[DFT (r2SCAN)] HfAl2Si in Cmcm, No. 63: E_f = -0.4 eV/atom